Simulation summary

compound & symmetry & system & functional & mean outward displacement of first-shell atoms from the defect site [Å] & largest host-atom relaxation distance [Å] \\
\hline
MgZrCu4 & F-43m & neutral Mg vacancy, 24-atom cell & DFT-r2SCAN & -0.041 & 0.308 \\
Mg2VI6 & P-31m & neutral I-on-Mg antisite, 27-atom cell & r²SCAN+D3(BJ) & 0.324 & 0.333 \\